First-principles data

| Crystal | Space group | System | Method | Remark | Result |
|---|---|---|---|---|---|
| orthorhombic Sc3Ir2Ni | Cmmm, no. 65 | - | MACE-MPA-0 (machine-learned potential) | - | volume per atom 16.6 Å³/atom |
| rhombohedral CdZn3SeTe3 | R3m, no. 160 | - | r2SCAN+D4 | - | E_f -0.60 eV/atom |
| orthorhombic CsO | Cmce, no. 64 | +0.75% uniaxial strain along [010] | DD-r2SCANH+SOC | - | calculated minimum direct band gap 4.814 eV |
| monoclinic VP2 | C2/m, no. 12 | - | PBEsol+DMFT | - | highest long-lived on-site d-electron moment in the paramagnetic (PM) phase 0.000 μ_B; largest unscreened (instantaneous) d-shell local moment 1.788 μ_B; quasi-particle mass in units of the bare band mass 1.156 |
| trigonal Sc3AlO6 | P-3m1, no. 164 | - | HSE06 hybrid DFT | - | volume per atom 11.6 Å³/atom |
| tetragonal Zr4MgSn | I422, no. 97 | - | mBEEF | doubtful: it includes the strain energy of another functional's geometry | E_f -0.17 eV/atom |
| monoclinic WAlO4 | C2/m, no. 12 | -2% biaxial strain in the (001) plane | DFT (PBEsol) | - | total energy per atom referenced to zero strain 10.11 meV per atom; direction-averaged in-plane stress σ_ip (positive for tension) -8.222 GPa |
| orthorhombic Li2SiSSe2 | Imm2, no. 44 | - | r2SCAN meta-GGA | without LO-TO splitting | highest-frequency Γ mode without LO–TO splitting 493 cm-1 |